Compound  Case  Functional  Remark  Result
O vacancy with 2 N in place of 2 O beside it near the interface of Al2O3 on As-terminated In0.5Ga0.5As(001)  interface 1 (upper In0.5Ga0.5As(001), As-terminated, against Al2O3) + 1.0 Å into a-Al2O3  HSE06  one site in one model; one charge is only metastable; includes a wider rearrangement of the stack; its depth differs with its charge; this method missed its lab check  Et − Ev (0/-1), In0.5Ga0.5As 2.26 eV
interstitial H near the pseudomorphic In0.5Ga0.5As/InP(001) interface  3.1 Å into In0.5Ga0.5As from interface 1, bonded to 1 As in charge state +1 and to 1 Ga in charge state -1  TASK  one site in one model; one charge is only metastable; the same calculation in HSE06 missed its lab check  Et − Ev (+1/0), In0.5Ga0.5As 1.08 eV
As-vacancy defect near the interface of pseudomorphically strained In0.5Al0.5As on In0.5Ga0.5As(001)  8.1 Å into In0.5Al0.5As from interface 2, local environment 2 Al + 2 In  TASK  one site in one model; one charge is only metastable; the defect moves or rebonds away from this site; not converged with the cell's size; the same calculation in HSE06 missed its lab check  Et − Ev (-1/-3), In0.5Ga0.5As 1.24 eV